According to LAK on r2SCAN geometries, an O atom (neighbours Zn at 1.94 Å (which has 3 O), Ga at 1.95 Å (5 O), Zn at 2.01 Å (4 O), Zn at 2.14 Å (3 O); 1.97 Å from the defect) at an O vacancy holding one H (charge 0; as H on metal; the missing O was bonded to 1 Ga and 3 Zn; nearest metals Zn at 1.7 Å, Zn at 2.0 Å, Ga at 2.2 Å, Zn at 2.3 Å and Ga at 3.3 Å) in a-GaZnO (Ga:Zn = 1:1) (remark: not checked against measurements; a learned potential made the glass; this form is never the stable one in HSE06) has a ¹⁷O a_iso of -81.0 MHz, a smallest-magnitude principal value of the ¹⁷O hyperfine tensor of -67.0 MHz, a ¹⁷O HFC tensor principal value of intermediate magnitude of -67.0 MHz and a ¹⁷O hyperfine tensor eigenvalue of greatest magnitude of -108 MHz. According to LAK on r2SCAN geometries, an O atom (neighbours Ga at 1.87 Å (which has 4 O), Ga at 1.94 Å (4 O), Ga at 2.22 Å (6 O); H at 1.86 Å; 1.86 Å from the defect) with the most spin in its sphere at interstitial H (charge 0; as H on metal; nearest metals Ga at 1.8 Å, Ga at 2.3 Å, Ga at 2.7 Å, Ga at 3.0 Å and Ga at 3.0 Å) in a-Ga2O3 (remark: a learned potential made the glass; this form is never the stable one in HSE06) has a ¹⁷O a_iso of -112 MHz, a smallest-magnitude principal value of the ¹⁷O hyperfine tensor of -52.0 MHz, a ¹⁷O HFC tensor principal value of intermediate magnitude of -53.0 MHz and a ¹⁷O hyperfine tensor eigenvalue of greatest magnitude of -233 MHz. At the r2SCAN meta-GGA level, an O atom (neighbours Ga at 1.81 Å (which has 4 O), Zn at 1.95 Å (4 O), In at 2.12 Å (4 O); 4.93 Å from the defect) at an O vacancy holding one H (charge 0; as H on metal; the missing O was bonded to 1 In, 1 Ga and 1 Zn; nearest metals Zn at 1.8 Å, In at 2.4 Å, Ga at 2.8 Å, In at 3.2 Å and Zn at 3.4 Å) in a-InGaZnO4 at a low density of 5.53 g/cm³ (remark: not checked against measurements; a learned potential made the glass; it may ionize in a larger cell; this form is never the stable one in HSE06) shows a ¹⁷O a_iso of -93.0 MHz, a smallest-magnitude principal value of the ¹⁷O hyperfine tensor of -79.0 MHz, a ¹⁷O HFC tensor principal value of intermediate magnitude of -79.0 MHz and a ¹⁷O hyperfine tensor eigenvalue of greatest magnitude of -121 MHz. According to LAK on r2SCAN geometries, an O atom (neighbours Zn at 1.95 Å (which has 4 O), Zn at 2.07 Å (3 O), In at 2.24 Å (5 O), In at 2.30 Å (6 O); 2.66 Å from the defect) at an O vacancy holding one H (charge 0; as H on metal; the missing O was bonded to 1 In and 3 Zn; nearest metals Zn at 1.9 Å, Zn at 2.0 Å, In at 2.2 Å, Zn at 2.2 Å and Zn at 3.1 Å) in amorphous In-Ga-Zn-O (In:Ga:Zn = 5:1:6) (remark: not checked against measurements; a learned potential made the glass; it may ionize in a larger cell; this form is never the stable one in HSE06) has a ¹⁷O a_iso of -43.3 MHz, a smallest-magnitude principal value of the ¹⁷O hyperfine tensor of -37.8 MHz, a ¹⁷O HFC tensor principal value of intermediate magnitude of -38.4 MHz and a ¹⁷O hyperfine tensor eigenvalue of greatest magnitude of -53.6 MHz. At the HSE06 on r2SCAN geometries level, an O atom (neighbours Ga at 1.85 Å (which has 4 O), Zn at 2.00 Å (5 O), In at 2.24 Å (5 O); 2.35 Å from the defect) at an O vacancy holding one H (charge 0; as H on metal; the missing O was bonded to 3 In and 1 Ga; nearest metals In at 1.8 Å, In at 1.9 Å, In at 2.5 Å, In at 3.3 Å and In at 3.4 Å) in amorphous In-Ga-Zn-O (In:Ga:Zn = 4:1:1) (remark: not checked against measurements; a learned potential made the glass; it may ionize in a larger cell; this form is never the stable one in HSE06) shows a ¹⁷O a_iso of -62.1 MHz, a smallest-magnitude principal value of the ¹⁷O hyperfine tensor of -49.9 MHz, a ¹⁷O HFC tensor principal value of intermediate magnitude of -50.3 MHz and a ¹⁷O hyperfine tensor eigenvalue of greatest magnitude of -86.2 MHz. According to LAK on r2SCAN geometries, an O atom (neighbours Ga at 1.84 Å (which has 3 O), Ga at 1.90 Å (4 O), Ga at 1.92 Å (4 O); 2.83 Å from the defect) at an O vacancy (charge +1; the missing O was bonded to 3 Ga; nearest metals Ga at 1.8 Å, Ga at 1.9 Å, Ga at 2.1 Å, Zn at 2.7 Å and Ga at 3.6 Å) in amorphous In-Ga-Zn oxide (In:Ga:Zn = 1:2:1) (remark: not checked against measurements; a learned potential made the glass; this form is never the stable one in HSE06) has a ¹⁷O a_iso of -59.6 MHz, a smallest-magnitude principal value of the ¹⁷O hyperfine tensor of -47.8 MHz, a ¹⁷O HFC tensor principal value of intermediate magnitude of -48.2 MHz and a ¹⁷O hyperfine tensor eigenvalue of greatest magnitude of -82.8 MHz. At the r2SCAN meta-GGA level, an O atom (neighbours Zn at 2.07 Å (which has 4 O), In at 2.09 Å (4 O), In at 2.13 Å (5 O), In at 2.64 Å (5 O); 2.39 Å from the defect) at an O vacancy (charge +1; the missing O was bonded to 2 In and 1 Zn; nearest metals Zn at 1.7 Å, In at 1.8 Å, In at 2.3 Å, In at 3.3 Å and Zn at 3.6 Å) in a-InZnO (In:Zn = 1:2) (remark: not checked against measurements; a learned potential made the glass; this form is never the stable one in HSE06) shows a ¹⁷O a_iso of -41.2 MHz, a smallest-magnitude principal value of the ¹⁷O hyperfine tensor of -31.5 MHz, a ¹⁷O HFC tensor principal value of intermediate magnitude of -32.3 MHz and a ¹⁷O hyperfine tensor eigenvalue of greatest magnitude of -59.8 MHz. At the r2SCAN meta-GGA level, an O atom (neighbours Ga at 1.92 Å (which has 3 O), Ga at 1.99 Å (4 O), Zn at 2.09 Å (5 O), In at 2.29 Å (5 O); 2.83 Å from the defect) at an O vacancy holding one H (charge 0; as H on metal; the missing O was bonded to 2 Ga and 1 Zn; nearest metals Ga at 1.7 Å, Zn at 1.9 Å, Ga at 1.9 Å, Ga at 2.9 Å and Zn at 3.5 Å) in amorphous In-Ga-Zn oxide (In:Ga:Zn = 1:3:2) (remark: not checked against measurements; a learned potential made the glass; this form is never the stable one in HSE06) shows a ¹⁷O a_iso of -40.2 MHz, a smallest-magnitude principal value of the ¹⁷O hyperfine tensor of -33.5 MHz, a ¹⁷O HFC tensor principal value of intermediate magnitude of -33.6 MHz and a ¹⁷O hyperfine tensor eigenvalue of greatest magnitude of -53.6 MHz.